Computed values

r2SCAN+rVV10 predicts that KLiZnS2 (I-4m2) has a mass per unit volume of 2.91 g cm⁻³, an energy above the lowest-energy combination of other phases of -33 meV/atom and an E_coh per atom of 3.40 eV atom⁻¹.
r²SCAN gives Ta2CN (P63/mmc) a mass per unit volume of 14.75 g cm⁻³, an E_coh per atom of 8.03 eV atom⁻¹ and a DOS at the Fermi level of 0.39 per eV per atom.
r2SCAN+rVV10 gives LaBN2 (I4/mcm) a mass per unit volume of 5.53 g cm⁻³ and an E_coh per atom of 6.46 eV atom⁻¹.
r²SCAN gives Cs3AgSe2 (Ibam) a mass per unit volume of 4.01 g cm⁻³ and an E_coh per atom of 2.67 eV atom⁻¹.
r2SCAN+D4 gives NH2TeF5 (P21) a mass per unit volume of 3.64 g cm⁻³ and an energy above the lowest-energy combination of other phases of 206 meV/atom.
r²SCAN predicts that LiBS2 (I-42d) has a mass per unit volume of 2.30 g cm⁻³ and an E_coh per atom of 4.34 eV atom⁻¹.
r²SCAN gives GdIrB2 (Pnma) a mass per unit volume of 12.09 g cm⁻³, an energy above the lowest-energy combination of other phases of 1 meV/atom, an E_coh per atom of 6.63 eV atom⁻¹ and a DOS at the Fermi level of 0.12 per eV per atom.
PBE predicts that VMoB4 (R3m) has a mass per unit volume of 6.00 g cm⁻³, an energy above the lowest-energy combination of other phases of 42 meV/atom, an E_coh per atom of 6.67 eV atom⁻¹ and a DOS at the Fermi level of 0.32 per eV per atom.
r²SCAN predicts that OsAsTe (P21212) has a mass per unit volume of 10.83 g cm⁻³, an energy above the lowest-energy combination of other phases of 62 meV/atom and an E_coh per atom of 4.63 eV atom⁻¹. In the lab, OsAsTe (arsenopyrite type, P21/c) shows a density of 10.99 g/cm³ (298 K, X-ray density).
r²SCAN predicts that GeAsTe (R3m) has a mass per unit volume of 5.86 g cm⁻³, an energy above the lowest-energy combination of other phases of 126 meV/atom, an E_coh per atom of 2.94 eV atom⁻¹ and a DOS at the Fermi level of 0.21 per eV per atom.
r²SCAN gives ZrFe6Ge6 (P6/mmm) a mass per unit volume of 7.92 g cm⁻³, an energy above the lowest-energy combination of other phases of -15 meV/atom, an E_coh per atom of 4.59 eV atom⁻¹ and a DOS at the Fermi level of 0.19 per eV per atom.
r²SCAN gives ScNiAl (Cmcm) a mass per unit volume of 4.70 g cm⁻³, an energy above the lowest-energy combination of other phases of 8 meV/atom, an E_coh per atom of 4.72 eV atom⁻¹ and a DOS at the Fermi level of 0.57 per eV per atom.
PBEsol predicts that TlNO2 (Cmc21) has a mass per unit volume of 5.86 g cm⁻³. Experimentally, TlNO2 (Pm-3m) has a density of 5.7 g/cm³ (298 K).
r²SCAN gives La3As2O7Br (P42/mnm) a mass per unit volume of 5.25 g cm⁻³, an energy above the lowest-energy combination of other phases of -17 meV/atom and an E_coh per atom of 5.81 eV atom⁻¹.
r2SCAN+rVV10 gives AgScSe2 (R3m) a mass per unit volume of 5.51 g cm⁻³, an energy above the lowest-energy combination of other phases of 25 meV/atom and an E_coh per atom of 4.46 eV atom⁻¹. As measured, AgScSe2 (orthorhombic, AgErSe2 type, P212121) has a density of 5.33 g/cm³ (X-ray density).
PBE predicts that Er2Pt2Sn (P4/mbm) has a mass per unit volume of 12.88 g cm⁻³, an energy above the lowest-energy combination of other phases of 28 meV/atom and a DOS at the Fermi level of 0.48 per eV per atom.